Computed values

Compound & Symmetry & Case & Functional & Remark & Result \\
\hline
isolated system of one neutral phosphorus atom and one neutral thallium atom & - & lowest electronic state found, relative to the separate atoms & scalar-relativistic Hartree-Fock & not checked against measurements; lacks spin-orbit coupling, which matters here & interatomic potential at 1.6 Å 12.51 eV; interatomic potential at 1.8 Å 5.697 eV; interatomic potential at 2 Å 2.150 eV; interatomic potential at 2.2 Å 0.604 eV; interatomic potential at 2.4 Å -0.259 eV \\
dehydrated amorphous SiO$_{2}$ with strained, exposed Si sites and 1.4 free OH/nm² & - & surface Si atom (bonded to 3 O, and to C of the adsorbate; 1.4 Å below the adsorbate-free surface's top heavy atom) beside reacted AlMe2Cl (split into CH3AlCl (on O) and CH3 (on Si)), coverage 0.69 per nm² & HSE06 ΔSCF on r2SCAN+rVV10 geometries & its lab check passed, but had no case like this; one small patch, and a learned potential made the glass; the surface is metastable, as it has a lower form; other products may be lower & binding energy E$_{b}$ of the silicon 2p3/2 level with respect to the vacuum level of the surface without adsorbates (calibrated to one measured line) 108.52 eV; Si 2p3/2 binding energy shift relative to the substrate peak -0.33 eV \\
a-In–Ga–Zn–O with cation ratio In:Ga:Zn = 3:2:1 & - & O atom (bonded to 2 In and 2 Zn at 1.95 to 2.19 Å), defect-free, quenched sample 1 & HSE06 on r2SCAN geometries & such values missed their lab check; a learned potential made the glass & ¹⁷O quadrupole coupling C_Q (eQV_zz/h) 1.66 MHz \\
the aqueous cleavage of the Si-N bond of Si(OH)-NH at a corner of the cage Si4(NH)6, whose other corners bear H (a cluster model of silicon nitride) by water (helped by H3PO4) & - & 3 further explicit waters, etchant at 1 mol/L, associative path & r2SCAN-D4/SMD//B3LYP-D4 & this method missed its lab check & ΔG$_{RC}$ relative to isolated reactants (T = 25 °C) -21.8 kJ/mol; Gibbs free energy of the first transition state (Si-O bond formation) relative to the separated reactants at 25 °C 8.6 kJ/mol; relative free energy ΔG of the adduct IM1 at 25 °C (separated reactants taken as zero) -38.3 kJ/mol; relative Gibbs energy of TS2 (hydrogen transfer, 25 °C, separated reactants as zero) -19.0 kJ/mol; second-intermediate free energy referenced to the free reactants (adduct, 25 °C) -45.1 kJ/mol; free energy of the Si–O bond-forming transition state TS3 relative to the isolated reactants at 25 °C 7.6 kJ/mol \\
free-standing (100) slab of cubic (Fm-3m) HfO$_{2}$ with 6 cation layers & - & bare, held to its symmetry & r2SCAN on r2SCAN+rVV10 geometries & not checked against measurements & energy of the parent bulk crystal relative to the bulk monoclinic (P21/c) phase 233.2 meV per cation \\
amorphous-phase InGaZnO$_{4}$ & - & In atom (neighbours O at 2.05, 2.08, 2.14, 2.14 and 2.21 Å; nearest metal Ga at 2.93 Å), defect-free, quenched sample 4 & r²SCAN & not checked against measurements; a learned potential made the glass & ΔE$_{B}$(In 1s, initial state) with respect to the pristine-film In average -0.41 eV \\
a 6-atom Ru cluster on bare wurtzite ZnO(10-10) & - & lowest form found, unreacted with the surface & HSE06+D3(BJ)//r2SCAN+rVV10 & the same calculation in r2SCAN+rVV10 missed its lab check; the program warned about an electronic state & cohesive energy per atom of the adsorbed cluster, including its bonding to the surface, vs. free atoms (positive = bound) 3.65 eV \\
SiC & P63mc & Al on C's site at the single Shockley stacking fault (4,2) on (0001), 6H polytype, Zhdanov numbers counted towards the Si face, charge -1 & PBEsol on r2SCAN geometries & not checked against measurements & dopant segregation energy at the site closest to the fault plane, taken from the side of the polar fault with the lower dopant energy, negative values meaning segregation is favored -0.051 eV \\